At the r2SCAN meta-GGA level, LaRbS2 (R-3m) shows an electron effective mass of 0.67 electron masses.
According to rVV10, CS2 (Cmce) (at 1.5 GPa) (remark: doubtful) has an electron effective mass of 0.70 electron masses.
According to r²SCAN+D3(BJ)-ATM, C6H12N2O8 (P-1) (at 6 GPa) (remark: doubtful) has an electron effective mass of 2.77 electron masses.
According to DFT (PBEsol), HfLi2Rb2Te4 (C2/m) (remark: doubtful) has an electron effective mass of 0.27 electron masses.
According to DFT (PBEsol), Ba2BrInO3 (P4/nmm) has an electron effective mass of 0.33 electron masses.
According to DFT (PBEsol), Cd2Al2SiGeO8F2 (C2) has an electron effective mass of 0.34 electron masses.
According to DFT (PBEsol), CuMnO2 (P-1) (-2% uniaxial strain along [100]) has an electron effective mass of 0.99 electron masses.
At the r2SCAN meta-GGA level, BaNiO2 (Cmcm) (+2.4% biaxial strain in the (100) plane, other dimensions held) (remark: doubtful) shows an electron effective mass of 1.56 electron masses.